First-principles data

Task: estimate the DFT (r2SCAN) result for W25Re3GeAs in P4mm.
Answer: formation energy 0.0 eV/atom

Q: What does DFT (r2SCAN) give for In2SiB6O12 in R-3?
A: The density is 3.60 g/cm³, the energy above competing phases is 88 meV/atom and the cohesive energy is 6.16 eV/atom.

Task: estimate the DFT (r2SCAN) result for the (11-20) AlCoMo4Ti2 surface in R-3m.
Answer: surface energy 2.5 J/m2

Task: estimate the r2SCAN+rVV10 result for the (0001) Sr4Cs2Te5 surface in P-3m1.
Answer: surface energy 0.1 J/m2

Task: estimate the r2SCAN+rVV10 result for the (010) YLiGeSe4 surface in Pnma.
Answer: surface energy 0.5 J/m2

Q: What does DFT (r2SCAN) give for MnNi3Al4 in P4/mmm?
A: The shear modulus is 80 GPa and the Young's modulus is 201 GPa.

Task: estimate the DFT (r2SCAN) result for H(i) in Pd8IrCo in Cmmm.
Answer: binding energy of one added H atom 0.11 eV, volume that one added H atom takes up 2.6 Å³, change of the cell's net moment with one H atom added -0.54 μB and net moment lost on adding one H atom 0.54 μB

Task: estimate the hybrid DFT (HSE06) result for SnAg2Br4 in I4/mmm.
Answer: theoretical band gap 1.2 eV